First-principles data

- Zr2Ti3Ge4 (010) (P21/c), 6.9 Å film: r2SCAN+D3(BJ)-ATM density of states within about 0.2 eV of the Fermi level 0.833 states/eV per atom
- Ta3C2 (10-11) (R-3c), 4.5 Å film: DFT (PBEsol) density of states within about 0.2 eV of the Fermi level 0.603 states/eV per atom
- Rh2Co5Ni (R3m), (11-20) surface, 3.8 Å film: r2SCAN meta-GGA density of states within about 0.2 eV of the Fermi level 1.063 states/eV per atom, spin polarisation near the Fermi level -54.88 %, largest spin moment on one atom 2.171 μB
- Hf3PdNi2Al3 (P-62m): DFT (PBEsol) density of states within about 0.2 eV of the Fermi level 0.401 states/eV per atom
- BaAsF (001) (Cmcm), 10.7 Å film: DFT (PBEsol) density of states within about 0.2 eV of the Fermi level 0.153 states/eV per atom
- Pu2Pd2In (100) (P4/mbm), 7.4 Å film: r2SCAN meta-GGA (remark: not the ground state) density of states within about 0.2 eV of the Fermi level 0.960 states/eV per atom, spin polarisation near the Fermi level 29.73 %, largest spin moment on one atom 5.507 μB
- DyNi2Si2 (I4/mmm): PBEsol+U+SOC density of states within about 0.2 eV of the Fermi level 0.613 states/eV per atom, largest spin moment on one atom 4.900 μB, largest orbital moment on one atom, in size 2.237 μB
- Pt2B (010) (Fddd), 4.3 Å film: DFT (PBEsol) (remark: doubtful) density of states within about 0.2 eV of the Fermi level 0.651 states/eV per atom
- CoPdAs6 (C2/m), (110) surface, 8.9 Å film: DFT-LDA density of states within about 0.2 eV of the Fermi level 0.348 states/eV per atom
- Ba2Au2SnAs (P-6m2): TM density of states within about 0.2 eV of the Fermi level 0.513 states/eV per atom
- Zr8Au (110) (I4/mmm), 13.5 Å film: HISS density of states within about 0.2 eV of the Fermi level 1.025 states/eV per atom
- NbMo2Se6 (Cm), two-dimensional (2D) nanosheet, 1 layer: r2SCAN+D3(BJ) density of states within about 0.2 eV of the Fermi level 0.468 states/eV per atom